Relaxed structures from a DFT study of these cases:
- an N vacancy with added H near the interface of Si3N4 on the polar faces of GaN
- an N vacancy near the interface of Si3N4 on the polar faces of GaN

They can include metastable forms and reference structures, such as a clean host or a free molecule. Learned potentials proposed many of the starting structures, and made any amorphous part.

A periodic cell (Ga75H22N145Si50, charge +2), relaxed in HSE06:
292
Lattice="11.4786 0 0 -0.4415 11.4701 0 -0.2932 -0.2245 23.9293" pbc="T T T"
H 7.21 10.313 0.036
N 10.179 1.206 0.477
N -0.019 6.577 0.578
N 9.149 4.381 0.675
N 6.992 1.956 0.818
N 6.123 4.992 0.77
N 2.159 8.834 0.841
N 10.54 9.612 0.799
N 4.335 11.078 0.811
N 1.697 0.409 0.861
N 3.825 2.7 0.877
N 0.739 3.526 0.874
N 3.036 5.758 0.873
N 8.296 7.349 0.937
N 5.257 8.069 0.896
N 7.42 10.394 1.019
Ga 8.738 2.481 1.261
Ga 9.237 10.951 1.33
Ga 0.41 1.643 1.399
Ga 5.689 3.171 1.408
Ga 10.917 4.836 1.436
Ga 4.731 6.256 1.422
Ga 1.758 7.005 1.365
Ga 10.118 7.827 1.374
Ga 0.839 10.164 1.4
Ga 6.551 0.271 1.489
Ga 3.378 0.885 1.476
Ga 2.564 4.071 1.483
Ga 7.836 5.557 1.465
Ga 3.911 9.323 1.497
Ga 6.992 8.607 1.562
N 8.798 2.503 3.275
N 10.956 4.822 3.35
N 10.101 7.844 3.326
N 9.221 10.934 3.305
N 6.539 0.198 3.427
N 3.477 0.944 3.418
N 0.359 1.731 3.36
N 5.654 3.264 3.369
N 2.562 4 3.42
N 7.872 5.548 3.382
N 4.807 6.317 3.386
N 1.682 7.084 3.35
N 3.906 9.362 3.413
N 0.815 10.119 3.37
N 7 8.612 3.466
Ga 1.686 0.445 3.993
Ga 10.09 1.236 3.992
Ga 7.014 2.006 3.958
Ga 3.902 2.737 4.022
Ga 0.797 3.505 4.002
Ga 9.203 4.266 3.987
Ga 6.099 5.033 4.014
Ga 3.017 5.806 3.977
Ga -0.059 6.594 4.014
Ga 8.346 7.332 4.015
Ga 2.119 8.855 4.015
Ga 10.532 9.644 3.975
Ga 7.461 10.424 4.008
Ga 5.227 8.083 4.05
Ga 4.345 11.155 4.055
N 7.011 2.007 5.93
N 9.213 4.287 5.936
N 3.023 5.815 5.943
N 10.535 9.657 5.933
N 1.692 0.469 5.963
N 10.097 1.24 5.955
N 3.906 2.757 5.974
N 0.809 3.521 5.957
N 6.119 5.048 5.958
N -0.067 6.587 5.962
N 8.345 7.352 5.955
N 5.232 8.107 5.986
N 2.133 8.882 5.966
N 7.463 10.425 5.959
N 4.346 11.171 5.998
Ga 6.566 0.227 6.568
Ga 3.45 0.983 6.602
Ga 0.385 1.744 6.613
Ga 8.768 2.508 6.575
Ga 5.675 3.262 6.575
Ga 2.577 4.035 6.582
Ga 10.977 4.795 6.583
Ga 7.887 5.564 6.556
Ga 4.786 6.311 6.577
Ga 1.712 7.091 6.574
Ga 10.105 7.888 6.58
Ga 7.011 8.635 6.554
Ga 3.899 9.381 6.586
Ga 0.815 10.164 6.6
Ga 9.228 10.928 6.588
N 6.56 0.229 8.535
N 8.769 2.526 8.531
N 5.671 3.273 8.533
N 2.58 4.041 8.547
N 10.988 4.802 8.541
N 7.889 5.59 8.502
N 4.796 6.314 8.53
N 1.717 7.102 8.522
N 10.113 7.927 8.534
N 7.013 8.65 8.506
N 3.904 9.379 8.533
N 9.239 10.944 8.55
N 3.456 0.999 8.564
N 0.402 1.754 8.594
N 0.83 10.177 8.577
Ga 7.002 2.019 9.147
Ga 9.205 4.321 9.129
Ga 6.136 5.051 9.136
Ga -0.061 6.613 9.099
Ga 8.348 7.376 9.096
Ga 5.248 8.105 9.088
Ga 7.467 10.434 9.114
Ga 4.333 11.172 9.114
Ga 10.099 1.264 9.173
Ga 3.905 2.785 9.188
Ga 0.84 3.541 9.227
Ga 3.024 5.819 9.161
Ga 2.14 8.877 9.166
Ga 10.559 9.7 9.239
Ga 1.72 0.473 9.253
N -0.085 6.646 11.021
N 8.358 7.417 11.037
N 5.28 8.089 11.043
N 10.085 1.298 11.121
N 6.996 2.018 11.115
N 9.185 4.37 11.071
N 6.15 5.044 11.098
N 3.026 5.832 11.115
N 2.162 8.85 11.129
N 7.474 10.449 11.084
N 4.307 11.133 11.063
N 3.908 2.806 11.162
N 0.839 3.569 11.238
N 1.756 0.469 11.264
N 10.581 9.768 11.278
Ga 6.515 0.213 11.597
Ga 10.951 4.887 11.645
Ga 7.028 8.657 11.573
Ga 3.949 9.327 11.64
Ga 8.769 2.589 11.704
Ga 5.684 3.281 11.741
Ga 7.875 5.672 11.707
Ga 4.807 6.306 11.666
Ga 1.655 7.056 11.698
Ga 10.115 7.932 11.708
Ga 3.542 1.008 11.778
Ga 0.374 1.754 11.835
Ga 9.181 11.043 11.793
Ga 2.611 4.097 11.908
Ga 0.949 10.134 11.929
H 4.084 1.187 13.408
H 0.226 1.534 13.38
N 6.29 0.003 13.455
N 8.816 2.939 13.584
N 10.725 5.198 13.584
N 5.045 6.221 13.584
N 1.355 7.091 13.617
N 10.029 7.868 13.617
N 7.035 8.657 13.6
N 4.072 8.762 13.634
N 8.047 5.901 13.659
N 5.614 3.223 13.827
N 2.966 4.341 13.798
N 9.026 -0.091 13.856
N 1.612 9.806 13.87
H -0.096 4.525 14.005
H 4.159 9.703 14.04
H 6.584 3.457 14.059
Si 9.064 4.597 14.088
Si 8.458 7.524 14.183
Si 5.473 7.745 14.182
Si 2.381 8.281 14.235
Si 7.041 10.48 14.152
Si 4.57 4.723 14.318
Si -0.236 6.822 14.25
Si 5.639 1.336 14.409
H 0.481 2.665 14.436
H 9.356 10.952 14.408
Si 8.766 1.617 14.708
N 0.555 3.397 15.146
Si 0.989 10.611 15.175
Si 2.162 3.974 15.275
N 7.181 1.51 15.417
N 1.673 0.796 15.502
N 9.168 4.325 15.747
N 10.796 10.652 15.656
N 4.818 0.587 15.828
N 10.119 1.78 15.842
N 6.763 10.3 15.831
N 3.349 2.88 15.926
N 5.797 7.738 15.859
N 2.927 7.782 15.85
N 8.509 7.982 15.866
N -0.394 6.789 16.013
Si 10.58 3.429 16.125
N 4.617 5.091 16.071
Si -0.006 0.815 16.247
H 5.77 6.781 16.207
Si 3.18 1.252 16.267
H 9.086 5.117 16.372
N 1.912 5.317 16.373
Si 6.532 0.31 16.488
Si 7.063 8.726 16.462
Si 3.351 6.211 16.624
N 1.444 9.906 16.766
Si 9.833 7.623 16.903
Si 2.726 8.933 17.039
Si 4.387 3.61 17.064
H 6.476 2.626 17.2
Si 0.452 5.72 17.183
Si -0.218 10.192 17.271
N 11.019 4.188 17.578
N 5.615 2.578 17.743
H 6.731 6.146 17.828
N 2.776 1.277 17.932
N 10.44 8.918 17.938
N 0.008 0.319 17.971
N 9.335 6.458 18.064
N 7.184 8.973 18.129
N 7.086 0.386 18.154
H 2.36 0.444 18.319
N 3.329 3.985 18.347
N 3.773 6.6 18.286
N 0.558 6.691 18.648
H 8.708 1.989 18.78
Si 7.851 6.035 18.781
Si 7.527 10.528 18.874
Si 2.626 2.593 19.011
Si 9.957 3.856 18.984
Si 3.626 8.168 18.957
Si 5.935 1.382 19.101
N 9.66 2.168 19.082
N 8.233 4.43 19.264
Si 10.499 0.707 19.415
Si 3.784 5.236 19.408
Si 10.495 6.46 19.367
N 9.14 10.7 19.46
Si 6.588 8.337 19.632
Si 10.197 9.271 19.646
N 2.201 8.51 19.842
N 5.028 0.04 19.862
N 1.168 2.838 19.948
N 4.92 8.503 19.919
N 5.3 4.712 20.136
N 10.788 4.897 20.06
Si 1.476 6.992 20.169
N 7.395 6.953 20.209
N 3.713 2.256 20.267
N 2.321 5.496 20.346
N 9.862 7.747 20.297
N 6.815 9.944 20.32
N 6.421 2.407 20.414
Si 7.021 4.029 20.401
N 2.158 0.212 20.536
Si 0.914 4.432 20.639
N 0.028 9.79 20.683
Si 1.772 9.958 20.759
Si 4.979 10.045 20.779
Si 3.779 0.649 20.861
Si 4.905 3.193 20.895
Si 1.149 1.493 21.112
H -0.341 10.642 21.132
N 11.021 0.862 21.183
Si 8.656 7.374 21.465
H 0.139 8.132 21.604
N 0.593 7.222 21.68
N 3.296 10.035 21.686
Si 7.377 10.149 21.95
N 7.299 4.309 22.131
N 8.424 0.306 22.18
N 0.616 4.724 22.337
N 8.227 8.747 22.33
N 9.451 5.993 22.364
N 5.65 10.272 22.401
H 7.615 0.832 22.521
N 4.128 0.964 22.514
Si 9.837 1.229 22.544
N 10.07 2.975 22.542
N 4.524 3.604 22.497
H 5.43 6.112 22.529
N 1.666 2.261 22.57
Si -0.283 6.134 22.719
Si 8.905 4.35 22.829
Si 5.755 4.735 22.958
Si 4.154 10.88 23.015
Si 3.409 2.393 23.093
Si 0.327 3.267 23.095
H 10.177 9.37 23.71
H 5 7.88 23.808
H 1.918 8.603 23.752
H 7.966 7.268 23.857

A periodic cell (Ga75H22N145Si50, charge +1, net moment 1 μB), relaxed in HSE06:
292
Lattice="11.4786 0 0 -0.4415 11.4701 0 -0.2932 -0.2245 23.9293" pbc="T T T"
H 7.205 10.312 0.035
N 10.171 1.203 0.476
N -0.026 6.575 0.574
N 9.142 4.378 0.675
N 6.985 1.954 0.824
N 6.116 4.99 0.769
N 2.153 8.831 0.838
N 10.533 9.609 0.798
N 4.327 11.074 0.81
N 1.69 0.406 0.868
N 3.816 2.697 0.876
N 0.73 3.524 0.871
N 3.03 5.755 0.878
N 8.29 7.346 0.937
N 5.251 8.067 0.896
N 7.413 10.392 1.019
Ga 8.734 2.478 1.255
Ga 9.23 10.95 1.327
Ga 0.401 1.642 1.394
Ga 5.68 3.169 1.403
Ga 10.911 4.835 1.43
Ga 4.726 6.253 1.419
Ga 1.749 7.002 1.36
Ga 10.113 7.822 1.369
Ga 0.833 10.16 1.398
Ga 6.542 0.267 1.484
Ga 3.374 0.882 1.471
Ga 2.555 4.067 1.479
Ga 7.83 5.553 1.461
Ga 3.904 9.321 1.494
Ga 6.986 8.605 1.559
N 8.794 2.5 3.274
N 10.951 4.82 3.347
N 1.677 7.082 3.348
N 10.096 7.841 3.324
N 9.217 10.931 3.304
N 6.534 0.195 3.425
N 3.472 0.942 3.416
N 0.354 1.729 3.358
N 5.648 3.262 3.367
N 2.557 3.997 3.418
N 7.867 5.546 3.38
N 4.802 6.315 3.385
N 3.901 9.359 3.412
N 0.81 10.115 3.369
N 6.995 8.609 3.464
Ga 1.681 0.442 3.99
Ga 10.086 1.233 3.992
Ga 7.009 2.003 3.955
Ga 3.896 2.734 4.02
Ga 0.792 3.503 4.001
Ga 9.198 4.263 3.985
Ga 6.094 5.03 4.013
Ga 3.012 5.803 3.974
Ga -0.063 6.591 4.013
Ga 8.342 7.33 4.014
Ga 5.223 8.081 4.05
Ga 2.114 8.852 4.015
Ga 10.527 9.641 3.975
Ga 7.457 10.421 4.006
Ga 4.34 11.152 4.054
N 7.009 2.004 5.927
N 9.211 4.285 5.934
N 3.02 5.813 5.94
N 10.532 9.654 5.932
N 1.689 0.466 5.96
N 10.095 1.236 5.954
N 3.902 2.755 5.972
N 0.805 3.519 5.955
N 6.117 5.046 5.956
N -0.07 6.585 5.961
N 8.343 7.35 5.954
N 5.229 8.104 5.984
N 2.13 8.879 5.964
N 7.46 10.422 5.958
N 4.344 11.168 5.995
Ga 6.563 0.224 6.57
Ga 3.447 0.979 6.604
Ga 0.383 1.741 6.615
Ga 8.766 2.506 6.575
Ga 5.672 3.26 6.576
Ga 2.574 4.032 6.584
Ga 10.975 4.792 6.585
Ga 7.885 5.562 6.558
Ga 4.783 6.309 6.579
Ga 1.709 7.089 6.576
Ga 10.102 7.885 6.584
Ga 7.008 8.633 6.557
Ga 3.896 9.379 6.588
Ga 0.813 10.161 6.602
Ga 9.226 10.925 6.591
N 6.56 0.227 8.534
N 8.77 2.524 8.528
N 5.669 3.272 8.53
N 2.579 4.04 8.545
N 10.988 4.8 8.541
N 7.889 5.588 8.502
N 4.795 6.312 8.528
N 1.716 7.1 8.52
N 10.112 7.924 8.536
N 7.013 8.649 8.506
N 3.903 9.378 8.53
N 3.455 0.995 8.561
N 0.403 1.751 8.592
N 0.829 10.173 8.573
N 9.239 10.939 8.55
Ga 7.002 2.018 9.147
Ga 9.205 4.319 9.134
Ga 6.135 5.049 9.139
Ga -0.06 6.611 9.106
Ga 8.347 7.374 9.103
Ga 5.246 8.104 9.094
Ga 7.466 10.433 9.121
Ga 4.331 11.17 9.124
Ga 10.1 1.26 9.176
Ga 3.902 2.78 9.194
Ga 0.84 3.537 9.232
Ga 3.023 5.817 9.167
Ga 2.14 8.876 9.175
Ga 10.562 9.698 9.249
Ga 1.721 0.466 9.262
N -0.082 6.643 11.023
N 8.357 7.414 11.04
N 5.281 8.088 11.041
N 10.086 1.294 11.12
N 7 2.023 11.11
N 9.188 4.368 11.073
N 6.152 5.042 11.098
N 3.027 5.832 11.116
N 2.164 8.848 11.127
N 7.475 10.45 11.088
N 4.31 11.133 11.064
N 3.907 2.802 11.156
N 0.841 3.564 11.238
N 1.754 0.46 11.255
N 10.585 9.764 11.281
Ga 6.513 0.219 11.6
Ga 7.027 8.656 11.582
Ga 8.774 2.585 11.708
Ga 5.678 3.278 11.737
Ga 10.955 4.885 11.653
Ga 7.876 5.668 11.717
Ga 4.808 6.307 11.671
Ga 1.658 7.06 11.715
Ga 10.117 7.928 11.716
Ga 3.949 9.329 11.656
Ga 3.534 1.002 11.815
Ga 0.38 1.744 11.837
Ga 9.187 11.038 11.804
Ga 2.617 4.094 11.914
Ga 0.959 10.128 11.961
H 3.972 1.155 13.394
H 0.231 1.521 13.378
N 6.325 0.055 13.461
N 8.84 2.927 13.586
N 10.732 5.194 13.586
N 5.056 6.222 13.582
N 1.356 7.088 13.625
N 10.027 7.86 13.619
N 7.038 8.663 13.601
N 4.08 8.774 13.62
N 8.054 5.89 13.666
N 5.631 3.223 13.827
N 2.972 4.346 13.799
N 9.052 -0.102 13.86
N 1.619 9.794 13.87
H 6.601 3.485 14.037
H -0.089 4.519 14.01
Si 9.08 4.589 14.095
H 4.149 9.698 14.065
Si 8.458 7.521 14.191
Si 5.462 7.752 14.188
Si 7.053 10.49 14.154
Si 4.567 4.739 14.334
Si -0.231 6.821 14.26
Si 2.392 8.266 14.276
Si 5.729 1.389 14.448
H 9.378 10.93 14.413
H 0.502 2.642 14.451
Si 8.812 1.608 14.72
N 0.564 3.398 15.134
Si 1.03 10.578 15.214
Si 2.165 3.981 15.28
N 7.238 1.519 15.448
N 1.69 0.783 15.507
N 9.184 4.302 15.749
N 10.825 10.619 15.675
N 4.864 0.667 15.816
N 2.963 7.776 15.845
N 6.778 10.308 15.831
N 10.157 1.759 15.852
N 3.349 2.889 15.929
N 5.811 7.741 15.853
N 8.511 7.983 15.869
N -0.408 6.776 16.016
Si 10.604 3.412 16.13
N 4.605 5.104 16.077
H 5.735 6.795 16.223
Si 0.018 0.768 16.269
Si 3.195 1.256 16.259
H 9.1 5.09 16.38
N 1.901 5.312 16.377
Si 6.545 0.31 16.498
Si 7.065 8.729 16.463
Si 3.317 6.253 16.622
N 1.476 9.835 16.764
Si 9.831 7.619 16.912
Si 3.063 9.203 16.869
Si 4.382 3.626 17.069
H 6.477 2.639 17.218
Si 0.449 5.72 17.188
Si -0.142 10.129 17.282
N 11.021 4.179 17.584
N 5.615 2.598 17.761
H 6.721 6.131 17.827
N 2.799 1.276 17.931
N 10.433 8.903 17.949
N 0.035 0.279 17.99
N 9.325 6.446 18.066
N 7.174 8.967 18.13
N 7.082 0.383 18.167
H 2.373 0.439 18.299
N 3.751 6.606 18.283
N 3.326 3.985 18.357
N 0.541 6.671 18.658
H 8.718 1.966 18.754
Si 7.841 6.027 18.78
Si 3.59 8.22 18.864
Si 7.517 10.515 18.882
Si 2.627 2.59 19.011
Si 9.954 3.842 18.983
Si 5.927 1.381 19.108
N 9.664 2.15 19.07
N 8.225 4.421 19.267
Si 10.505 0.684 19.402
Si 3.772 5.257 19.399
Si 10.483 6.448 19.373
N 9.127 10.691 19.468
Si 6.546 8.324 19.623
Si 10.186 9.261 19.643
N 2.184 8.523 19.818
N 5.025 0.041 19.874
N 1.164 2.837 19.947
N 4.881 8.499 19.897
N 5.29 4.714 20.143
N 10.771 4.882 20.069
Si 1.479 7.005 20.15
N 7.375 6.948 20.206
N 3.697 2.253 20.283
N 2.313 5.5 20.349
N 9.848 7.738 20.302
N 6.798 9.925 20.322
N 6.409 2.406 20.424
Si 7.006 4.029 20.399
N 2.147 0.208 20.535
Si 0.91 4.436 20.631
N 0.011 9.783 20.691
Si 1.758 9.948 20.739
Si 4.956 10.025 20.769
Si 3.769 0.641 20.864
Si 4.891 3.197 20.894
Si 1.141 1.49 21.105
H -0.357 10.631 21.144
N 11.013 0.86 21.183
Si 8.636 7.37 21.459
H 0.13 8.13 21.598
N 0.588 7.22 21.673
N 3.279 10.033 21.685
Si 7.359 10.133 21.947
N 7.29 4.308 22.134
N 8.414 0.292 22.183
N 0.609 4.721 22.337
N 8.209 8.734 22.34
N 9.441 5.99 22.367
N 5.635 10.256 22.402
H 7.603 0.824 22.509
N 4.116 0.958 22.521
Si 9.828 1.222 22.53
N 10.058 2.969 22.545
N 4.515 3.601 22.502
H 5.419 6.112 22.535
N 1.655 2.255 22.571
Si -0.29 6.134 22.706
Si 8.896 4.349 22.825
Si 5.746 4.733 22.953
Si 4.141 10.871 23.008
Si 3.399 2.389 23.088
Si 0.317 3.263 23.089
H 1.911 8.602 23.75
H 10.17 9.366 23.708
H 4.994 7.88 23.807
H 7.961 7.27 23.856

A periodic cell (Ga75H22N145Si50), relaxed in HSE06:
292
Lattice="11.4786 0 0 -0.4415 11.4701 0 -0.2932 -0.2245 23.9293" pbc="T T T"
H 7.2 10.314 0.033
N 10.165 1.203 0.476
N -0.031 6.576 0.569
N 9.137 4.378 0.675
N 6.98 1.955 0.827
N 6.111 4.991 0.769
N 2.148 8.831 0.834
N 10.528 9.608 0.794
N 4.322 11.071 0.808
N 1.684 0.406 0.871
N 3.808 2.697 0.874
N 0.724 3.524 0.867
N 3.025 5.755 0.88
N 8.284 7.346 0.934
N 5.246 8.066 0.893
N 7.407 10.392 1.017
Ga 8.731 2.478 1.25
Ga 9.225 10.951 1.321
Ga 0.395 1.643 1.389
Ga 5.673 3.17 1.397
Ga 10.906 4.837 1.424
Ga 4.722 6.252 1.416
Ga 1.742 7.002 1.353
Ga 10.109 7.821 1.363
Ga 0.827 10.159 1.394
Ga 6.534 0.266 1.479
Ga 3.371 0.881 1.465
Ga 2.548 4.065 1.474
Ga 7.825 5.553 1.458
Ga 3.899 9.32 1.491
Ga 6.982 8.605 1.555
N 8.79 2.501 3.272
N 10.948 4.821 3.343
N 1.673 7.082 3.344
N 10.092 7.841 3.319
N 9.213 10.93 3.301
N 6.53 0.195 3.421
N 3.469 0.941 3.412
N 0.35 1.73 3.355
N 5.644 3.263 3.364
N 2.552 3.998 3.414
N 7.864 5.547 3.378
N 4.799 6.316 3.383
N 3.898 9.359 3.409
N 0.806 10.114 3.365
N 6.991 8.61 3.46
Ga 1.678 0.442 3.986
Ga 10.082 1.233 3.989
Ga 7.005 2.003 3.95
Ga 3.892 2.734 4.018
Ga 0.788 3.504 3.999
Ga 9.195 4.264 3.982
Ga 6.091 5.031 4.011
Ga 3.008 5.804 3.971
Ga -0.067 6.591 4.011
Ga 8.338 7.331 4.011
Ga 5.219 8.081 4.049
Ga 2.111 8.852 4.013
Ga 10.523 9.641 3.972
Ga 7.453 10.422 4.004
Ga 4.337 11.152 4.051
N 10.092 1.236 5.95
N 7.006 2.005 5.923
N 9.209 4.287 5.93
N 3.018 5.814 5.937
N 10.529 9.653 5.928
N 1.687 0.465 5.955
N 3.899 2.755 5.968
N 0.803 3.52 5.952
N 6.114 5.047 5.953
N -0.072 6.586 5.958
N 8.34 7.351 5.951
N 5.227 8.106 5.982
N 2.129 8.879 5.959
N 7.458 10.423 5.954
N 4.342 11.169 5.991
Ga 6.561 0.225 6.571
Ga 3.445 0.979 6.604
Ga 0.381 1.742 6.614
Ga 8.764 2.506 6.573
Ga 5.669 3.261 6.575
Ga 2.573 4.034 6.585
Ga 10.973 4.793 6.586
Ga 7.882 5.563 6.558
Ga 4.78 6.311 6.58
Ga 1.708 7.09 6.578
Ga 10.1 7.886 6.585
Ga 7.006 8.634 6.559
Ga 3.893 9.381 6.59
Ga 0.81 10.16 6.602
Ga 9.224 10.925 6.591
N 6.559 0.229 8.53
N 8.771 2.526 8.522
N 5.668 3.274 8.525
N 2.579 4.041 8.543
N 10.989 4.801 8.538
N 7.888 5.589 8.499
N 4.793 6.316 8.527
N 1.717 7.101 8.518
N 10.111 7.923 8.534
N 7.011 8.651 8.505
N 3.901 9.381 8.527
N 9.238 10.939 8.546
N 3.454 0.994 8.556
N 0.402 1.752 8.584
N 0.827 10.169 8.566
Ga 7.003 2.022 9.145
Ga 9.206 4.321 9.135
Ga 6.133 5.051 9.141
Ga -0.058 6.613 9.11
Ga 8.344 7.376 9.108
Ga 5.243 8.109 9.102
Ga 7.465 10.436 9.127
Ga 4.329 11.171 9.134
Ga 10.1 1.26 9.175
Ga 3.901 2.778 9.198
Ga 0.842 3.537 9.235
Ga 3.022 5.819 9.174
Ga 2.14 8.878 9.184
Ga 1.718 0.462 9.261
Ga 10.562 9.698 9.256
N -0.077 6.645 11.023
N 8.354 7.415 11.041
N 5.279 8.095 11.042
N 10.088 1.292 11.114
N 7.005 2.033 11.1
N 9.192 4.37 11.07
N 6.152 5.046 11.095
N 3.028 5.834 11.119
N 2.167 8.851 11.128
N 7.474 10.456 11.089
N 4.313 11.14 11.067
N 1.742 0.451 11.233
N 3.908 2.8 11.152
N 0.846 3.563 11.236
N 10.582 9.76 11.276
Ga 6.513 0.233 11.603
Ga 7.025 8.661 11.592
Ga 8.781 2.586 11.707
Ga 5.676 3.279 11.731
Ga 10.962 4.886 11.658
Ga 7.878 5.668 11.723
Ga 4.809 6.314 11.678
Ga 1.662 7.066 11.733
Ga 10.117 7.927 11.721
Ga 3.948 9.341 11.681
Ga 3.513 0.996 11.836
Ga 0.385 1.737 11.834
Ga 9.192 11.037 11.813
Ga 2.624 4.094 11.923
Ga 0.958 10.123 11.986
H 3.809 1.111 13.395
H 0.248 1.509 13.373
N 6.377 0.125 13.468
N 8.875 2.919 13.582
N 10.745 5.194 13.585
N 5.07 6.23 13.58
N 1.361 7.085 13.633
N 10.025 7.853 13.619
N 7.04 8.674 13.6
N 4.084 8.793 13.617
N 8.063 5.879 13.667
N 5.668 3.244 13.819
N 2.989 4.346 13.802
N 9.091 -0.111 13.857
N 1.593 9.776 13.864
H 6.633 3.548 13.995
H -0.073 4.521 14.011
Si 9.101 4.584 14.096
H 4.121 9.684 14.138
Si 8.455 7.519 14.195
Si 5.446 7.766 14.197
Si 7.074 10.509 14.153
Si 4.576 4.755 14.344
Si -0.224 6.825 14.266
Si 2.398 8.267 14.312
H 9.414 10.914 14.416
Si 5.851 1.465 14.487
H 0.526 2.627 14.459
Si 8.877 1.601 14.724
N 0.581 3.4 15.122
Si 2.182 3.975 15.289
Si 1.061 10.533 15.257
N 1.725 0.748 15.531
N 7.327 1.533 15.483
N 9.208 4.29 15.747
N 10.829 10.61 15.677
N 4.95 0.785 15.806
N 5.825 7.746 15.849
N 2.997 7.769 15.84
N 6.808 10.32 15.828
N 10.208 1.751 15.856
N 3.351 2.878 15.939
N 8.51 7.977 15.869
N -0.417 6.768 16.018
Si 10.633 3.404 16.131
N 4.605 5.105 16.081
H 5.721 6.809 16.234
Si 0.056 0.741 16.281
Si 3.243 1.226 16.256
H 9.117 5.072 16.383
N 1.901 5.303 16.381
Si 6.569 0.315 16.501
Si 7.068 8.737 16.46
Si 3.306 6.275 16.619
Si 3.182 9.374 16.763
N 1.435 9.736 16.781
Si 9.822 7.609 16.916
Si 4.383 3.627 17.072
H 6.483 2.647 17.232
Si 0.454 5.721 17.186
Si -0.143 10.087 17.281
N 11.03 4.175 17.588
N 5.63 2.63 17.79
H 6.714 6.123 17.826
N 2.838 1.266 17.937
N 0.04 0.256 18.002
N 10.382 8.897 17.956
N 9.318 6.431 18.067
N 7.168 8.967 18.128
N 7.084 0.386 18.177
H 2.424 0.42 18.299
N 3.735 6.613 18.28
N 3.33 3.983 18.365
H 8.721 1.959 18.74
N 0.532 6.668 18.659
Si 7.832 6.022 18.78
Si 3.563 8.272 18.772
Si 7.51 10.51 18.887
Si 2.632 2.584 19.006
Si 9.953 3.838 18.98
Si 5.927 1.384 19.112
N 9.664 2.146 19.068
N 8.22 4.418 19.273
Si 10.505 0.675 19.39
Si 3.764 5.274 19.39
Si 10.477 6.445 19.372
N 9.114 10.691 19.483
Si 6.514 8.319 19.61
Si 10.17 9.257 19.645
N 2.172 8.534 19.799
N 5.025 0.05 19.887
N 1.162 2.836 19.942
N 4.852 8.505 19.869
N 10.765 4.878 20.071
Si 1.486 7.017 20.135
N 5.283 4.721 20.153
N 7.36 6.95 20.201
N 3.679 2.258 20.305
N 2.308 5.505 20.349
N 9.838 7.731 20.307
N 6.786 9.914 20.322
N 6.398 2.407 20.439
Si 6.994 4.03 20.397
N 2.141 0.206 20.535
Si 0.91 4.439 20.621
N -0.003 9.781 20.696
Si 1.747 9.942 20.723
Si 4.939 10.013 20.758
Si 3.761 0.641 20.867
Si 4.88 3.203 20.895
Si 1.137 1.49 21.098
H -0.369 10.628 21.148
N 11.007 0.862 21.183
Si 8.621 7.367 21.453
H 0.127 8.13 21.592
N 0.586 7.222 21.668
N 3.267 10.03 21.685
Si 7.345 10.124 21.943
N 7.283 4.31 22.137
N 8.407 0.283 22.186
N 0.604 4.72 22.333
N 8.197 8.727 22.347
N 9.433 5.988 22.368
N 5.623 10.245 22.401
H 7.594 0.82 22.499
N 4.107 0.953 22.529
Si 9.822 1.219 22.518
N 10.048 2.968 22.546
N 4.509 3.602 22.509
H 5.411 6.115 22.541
N 1.646 2.252 22.572
Si -0.294 6.135 22.692
Si 8.89 4.35 22.821
Si 5.74 4.734 22.95
Si 4.131 10.863 23.001
Si 3.39 2.387 23.082
Si 0.31 3.263 23.082
H 1.906 8.603 23.745
H 10.164 9.365 23.704
H 4.99 7.882 23.805
H 7.957 7.274 23.854
